When SmPt4In in F-43m is calculated with r²SCAN, the reflection dip wavelength λ_dip is 690 nm and the reflectance at the local minimum of the reflection spectrum is 53 %.
When RaPbCl4 in P4/mmm, tetragonal is calculated with HSE, the calculated band gap Eg is 4.22 eV.
We ran r2SCAN+rVV10 on TlAgScBr6 in C2, monoclinic and found that its average volume per atom is 31.9 Å^3/atom.
When ScCo2Si3 in C2/m, monoclinic is calculated with r²SCAN, the DOS at EF is 0.28 per eV per atom.